Computed values

PBEsol gives GdNiIn [P-62m] an ωp for majority-spin electrons of 2.5 eV, a Fermi-level DOS of majority-spin electrons of 0.43 per eV per atom, an e–ph coupling parameter λ_maj of majority-spin electrons of 0.58, a transport e-ph coupling strength of majority-spin electrons of 0.55, a spin-resolved plasma frequency (minority channel) of 2.4 eV and a minority-spin density of states at the Fermi level of 0.51 per eV per atom.
PBEsol + SOC predicts that ordered W0.75Mo0.25 [P2/m] has an unscreened plasma frequency of 7.2 eV, an rms Fermi velocity √⟨v_F²⟩ of 0.84 ×10⁶ m/s, an electronic density of states N(EF) for both spin directions of 0.44 per eV per atom, an electron–phonon coupling constant λ of 0.29, an electron–phonon transport coupling constant λtr of 0.28 and a phonon energy at 50% of the integrated transport EPC strength λtr of 21 meV.
PBEsol + SOC gives Sn2Ru [I4/mcm] an unscreened plasma frequency of 5.3 eV, an rms Fermi velocity √⟨v_F²⟩ of 0.59 ×10⁶ m/s, an electronic density of states N(EF) for both spin directions of 0.59 per eV per atom, an electron–phonon coupling constant λ of 0.60, an electron–phonon transport coupling constant λtr of 0.57 and a phonon energy at 50% of the integrated transport EPC strength λtr of 10 meV.
PBEsol + SOC predicts that AuMg2Sr [Cmcm] has an unscreened plasma frequency of 3.7 eV, an rms Fermi velocity √⟨v_F²⟩ of 0.48 ×10⁶ m/s, an electronic density of states N(EF) for both spin directions of 0.57 per eV per atom, an electron–phonon coupling constant λ of 0.29, an electron–phonon transport coupling constant λtr of 0.29 and a phonon energy at 50% of the integrated transport EPC strength λtr of 12 meV.
PBEsol + SOC gives InZn2Rh4Hf [P4/mmm] a plasma frequency along the a axis of 3.5 eV and an ωp (E ∥ c) of 3.6 eV.
PBEsol gives Pt4Co5 [I4/mmm] an ωp for majority-spin electrons of 4.8 eV, a Fermi-level DOS of majority-spin electrons of 0.26 per eV per atom, an e–ph coupling parameter λ_maj of majority-spin electrons of 0.15, a transport e-ph coupling strength of majority-spin electrons of 0.14, a spin-resolved plasma frequency (minority channel) of 2.8 eV and a minority-spin density of states at the Fermi level of 0.97 per eV per atom.
r2SCAN gives CuZr2Sb3 [P-4m2] an unscreened plasma frequency of 3.6 eV, an rms Fermi velocity √⟨v_F²⟩ of 0.53 ×10⁶ m/s, an electronic density of states N(EF) for both spin directions of 0.39 per eV per atom, an electron–phonon coupling constant λ of 0.37, an electron–phonon transport coupling constant λtr of 0.41 and a phonon energy at 50% of the integrated transport EPC strength λtr of 13 meV.
r2SCAN gives Ag2Ba [P6/mmm] an unscreened plasma frequency of 4.1 eV, an rms Fermi velocity √⟨v_F²⟩ of 0.75 ×10⁶ m/s, an electron–phonon coupling-weighted log-average phonon energy ħω_log of 7.2 meV, an Allen–Dynes root-mean-square phonon frequency ω2 of 8.6 meV, a product λ⟨ω²⟩ of electron-phonon coupling strength and mean-square phonon energy of 16 meV² and an energy below which phonons contribute 50% of the EPC constant λ of 7.3 meV.
r2SCAN gives Ta3ZrC4 [Pm-3m] an unscreened plasma frequency of 7.3 eV, an rms Fermi velocity √⟨v_F²⟩ of 0.91 ×10⁶ m/s, an electronic density of states N(EF) for both spin directions of 0.29 per eV per atom, an electron–phonon coupling constant λ of 0.84, an electron–phonon transport coupling constant λtr of 1.13 and a phonon energy at 50% of the integrated transport EPC strength λtr of 14 meV.
r2SCAN predicts that Pd3RuSc4 [P4/mmm] has an unscreened plasma frequency of 5.5 eV, an rms Fermi velocity √⟨v_F²⟩ of 0.66 ×10⁶ m/s, an electron–phonon coupling-weighted log-average phonon energy ħω_log of 13 meV, an Allen–Dynes root-mean-square phonon frequency ω2 of 17 meV, a product λ⟨ω²⟩ of electron-phonon coupling strength and mean-square phonon energy of 65 meV² and an energy below which phonons contribute 50% of the EPC constant λ of 11 meV.
r2SCAN gives InAuNb4 [Cmmm] a plasma frequency along the a axis of 5.8 eV, a Drude plasma frequency along b of 3.9 eV and an ωp (E ∥ c) of 5.3 eV.
r2SCAN predicts that Ru2PrGe2 [I4/mmm] has an unscreened plasma frequency of 4.4 eV, an rms Fermi velocity √⟨v_F²⟩ of 0.59 ×10⁶ m/s, an electronic density of states N(EF) for both spin directions of 0.40 per eV per atom, an electron–phonon coupling constant λ of 0.27, an electron–phonon transport coupling constant λtr of 0.28 and a phonon energy at 50% of the integrated transport EPC strength λtr of 13 meV.